[r2SCAN+rVV10] C14H20N2NiO8S2 (space group P-1): quadrupole coupling size (Ni) = 24.7 MHz, highest NQR line (Ni) = 12.4 MHz, field gradient Vzz (S) = -21.6 ×10²¹ V/m², field gradient's asymmetry (S) = 0.85, quadrupole coupling size (S) = 36.2 MHz, highest NQR line (S) = 20.2 MHz